First-principles data

| Compound | Space group | Method | Result |
|---|---|---|---|
| trigonal Tl3IBr2 | P-3m1 | r2SCAN+rVV10 | field gradient Vzz (I) 3.08 ×10²¹ V/m²; field gradient's asymmetry (I) 0.00; quadrupole coupling size (I) 51.2 MHz; highest NQR line (I) 15.4 MHz; field gradient Vzz (Br) -1.34 ×10²¹ V/m²; field gradient's asymmetry (Br) 0.00 |
| orthorhombic Mo(O2)F5 | Immm | r2SCAN+rVV10 | field gradient Vzz (Mo) 17.4 ×10²¹ V/m²; field gradient's asymmetry (Mo) 0.00; quadrupole coupling size (Mo) 9.24 MHz; highest NQR line (Mo) 2.77 MHz; field gradient Vzz (O) 14.2 ×10²¹ V/m²; field gradient's asymmetry (O) 0.02 |
| tetragonal Ti2Co5SiB2 | P4/mbm | r2SCAN | field gradient Vzz (Ti) 3.36 ×10²¹ V/m²; field gradient's asymmetry (Ti) 0.10; quadrupole coupling size (Ti) 20.1 MHz; highest NQR line (Ti) 4.30 MHz; field gradient Vzz (Si) 2.18 ×10²¹ V/m²; field gradient's asymmetry (Si) 0.00 |
| monoclinic Na2CePuBr8 | P2/m | r2SCAN+U | field gradient Vzz (Na) 0.58 ×10²¹ V/m²; field gradient's asymmetry (Na) 0.28; quadrupole coupling size (Na) 1.47 MHz; highest NQR line (Na) 0.745 MHz |
| tetragonal Hf2RhCu3 | P4mm | r2SCAN | field gradient Vzz (Rh) -9.47 ×10²¹ V/m²; field gradient's asymmetry (Rh) 0.00 |
| orthorhombic Ba2Rh5Ga4 | Fmmm | r2SCAN | field gradient Vzz (Ba) 12.6 ×10²¹ V/m²; field gradient's asymmetry (Ba) 0.73; quadrupole coupling size (Ba) 72.1 MHz; highest NQR line (Ba) 39.1 MHz; field gradient Vzz (Ga) -8.88 ×10²¹ V/m²; field gradient's asymmetry (Ga) 0.71 |
| Rb2LiPO4 | Cmc21 | r2SCAN | field gradient Vzz (Li) 0.188 ×10²¹ V/m²; field gradient's asymmetry (Li) 0.45; quadrupole coupling size (Li) 0.182 MHz; highest NQR line (Li) 0.094 MHz; field gradient Vzz (P) 0.61 ×10²¹ V/m²; field gradient's asymmetry (P) 0.00 |
| orthorhombic Tl2GeF4 | Fmm2 | r2SCAN | field gradient Vzz (Tl) 5.26 ×10²¹ V/m²; field gradient's asymmetry (Tl) 0.26; field gradient Vzz (Ge) -17.8 ×10²¹ V/m²; field gradient's asymmetry (Ge) 0.27; quadrupole coupling size (Ge) 84.2 MHz; highest NQR line (Ge) 13.9 MHz |
| GaHf4S8 | R-3m | r2SCAN | field gradient Vzz (Ga) -1.11 ×10²¹ V/m²; field gradient's asymmetry (Ga) 0.00; quadrupole coupling size (Ga) 4.59 MHz; highest NQR line (Ga) 2.29 MHz |
| tetragonal SrAuZn2In | I4mm | r2SCAN | field gradient Vzz (Sr) 2.55 ×10²¹ V/m²; field gradient's asymmetry (Sr) 0.00; quadrupole coupling size (Sr) 18.8 MHz; highest NQR line (Sr) 3.14 MHz; field gradient Vzz (Zn) 0.98 ×10²¹ V/m²; field gradient's asymmetry (Zn) 0.86 |
| orthorhombic Bi3GaSe6 | Cmc21 | r2SCAN+rVV10 | field gradient Vzz (Ga) -3.20 ×10²¹ V/m²; field gradient's asymmetry (Ga) 0.07; quadrupole coupling size (Ga) 13.2 MHz; highest NQR line (Ga) 6.62 MHz |
| Y3Sn5Bi2 | Cmmm | r2SCAN+rVV10 | field gradient Vzz (Bi) -24.1 ×10²¹ V/m²; field gradient's asymmetry (Bi) 0.04; quadrupole coupling size (Bi) 245 MHz; highest NQR line (Bi) 40.9 MHz |